We ran rev-vdW-DF2 on cyclo[C(CH2CH3)CH2CH2CH2CH2] adsorbed on Al/Ru-terminated RuAl(110) (remark: some starts fell apart, so it may be short-lived) and found that its q_Bader(ads) is -0.18 e, its work function change upon adsorption at one adsorbate per 1.01 nm² is -1.01 eV and its wavenumber of the stiffest harmonic adsorbate mode is 3014 cm⁻¹.
We ran PBEsol ΔSCF on r2SCAN+rVV10 geometries on a Si atom (bonded to 3 C and N; Si-C 1.86 to 1.88 Å, Si-N 1.88 Å) of intact adsorbed SiMe3(NHSiMe3) on bare β-Si3N4(0001) (coverage 0.67 per nm²) (remark: not checked against measurements; the surface is metastable, as it has a lower form; at best metastable, as a reacted form is lower) and found that its Si 2p3/2 binding energy shift referenced to Si bonded to N and 3 C in gaseous SiMe3(NHSiMe3) is 0.97 eV.